Calculated properties

r2SCAN molecular dynamics gives the recoil ejection of HfCl from the surface of m-HfO2(001), bare and reconstructed, then with O replaced by 2 Cl at 2.8 per nm² (HfCl kicked collectively along the outward normal, 3 Hf–O + 1 Hf–Cl bonds to the surface, Hf depth 2.27 Å below the top atom, cell area 1.06 nm², 0 K) (remark: not checked against measurements) an outward translational energy of desorbed HfCl2O (estimated, 12.52 eV recoil) of 0.97 eV, an outward translational energy of desorbed HfCl2O (estimated, 15.64 eV recoil) of 3.50 eV and an outward translational energy of desorbed HfCl2O (estimated, 26.07 eV recoil) of 11.20 eV.

r2SCAN ΔSCF on r2SCAN+rVV10 geometries predicts that a surface Ta atom (bonded to 5 N, and to O of the adsorbate; 0.5 Å below the adsorbate-free surface's top heavy atom) beside reacted SOCl2 (split into OS (on Ta) and 2 × Cl (on Ta)) on bare cubic TaN(100), distorted (coverage 0.65 per nm²) (remark: its lab check passed, but had no case like this; the thin slab distorts; the surface is metastable, as it has a lower form; the slab is probably too thin, so it may be 0.4 eV off; other products may be lower) has a XPS chemical shift of Ta 4f7/2 from the substrate component of 0.10 eV, a Ta 4f7/2 core-level shift excluding final-state screening, relative to the same line of the substrate of -0.04 eV and a core-hole screening contribution to the Ta 4f7/2 BE shift relative to the substrate signal of 0.14 eV.